Computed values

| compound | symmetry | case | method | remark | result |
|---|---|---|---|---|---|
| U2Pt2Sn | P4/mbm, tetragonal | - | DFT (LDA) | - | net moment 0.67 μB/atom |
| PdFe4Co4Ni | P4mm | - | DFT-PBEsol | - | reflectance at 589 nm 61.43 %; refractive index at 589 nm 3.434; extinction coefficient at 589 nm 3.994; refractive index at 193 nm 1.359; extinction coefficient at 193 nm 1.817 |
| FeRu4In5 | P4/mmm, tetragonal | at 5 GPa | AM05 | - | net moment 0.22 μB/atom |
| PbGeS2 | P4/mmm, tetragonal | - | GAM | - | bulk modulus 48 GPa |
| GaAl6NAs6 | Cm, monoclinic | +2.4% uniaxial strain along [100], other dimensions held | DFT-HSE06 | - | theoretical smallest direct gap 0.983 eV |
| Ru2Ir9Co | P4/mmm, tetragonal | +0.5% biaxial strain in the (100) plane | DFT-PBEsol | doubtful | largest spin moment on one atom 0.656 μB |
| SnGe3C6 | R3m, rhombohedral | - | DFT-HSE06 | - | theoretical band gap 0.00 eV |
| EuMg2La | Fm-3m, cubic | - | SOGGA | - | volume 29.9 Å³/atom |
| LiSe8 | Cm, monoclinic | - | DFT-PBEsol | - | volume 27.0 Å³/atom |
| In3Ga2N5 | I-4m2, tetragonal | - | SevenNet-l3i5 (machine-learned potential) | - | energy of formation -0.13 eV/atom |
| Zr12Al5InN6 | P-62m | - | PET-OMat-S (machine-learned potential) | - | volume 16.8 Å³/atom |
| Hg4SSe2Te | Pmm2, orthorhombic | - | revPBE0 | - | theoretical band gap 0.29 eV |
| C2Cl4N3P | Cmcm | - | DD-r²SCANH | - | theoretical band gap 6.92 eV |
| Pt5Au3 | R-3m, rhombohedral | - | SevenNet-0 (machine-learned potential) | - | bulk modulus 199 GPa |
| Tl4Se5Te | I4/m, tetragonal | at 1 GPa | DFT-r2SCAN | - | volume 27.4 Å³/atom |
| SnHBr3 | P63 | - | HSE06+D3(BJ) | - | theoretical band gap 4.39 eV |